Task: estimate the r2SCAN+rVV10//rev-vdW-DF2 result for the reaction CH3C(CH)N* + O* → CH2C(CH)N* + OH* on Mo(111) (remark: the same calculation in rev-vdW-DF2 missed its lab check).
Answer: activation barrier with respect to the separately adsorbed reactants 1.14 eV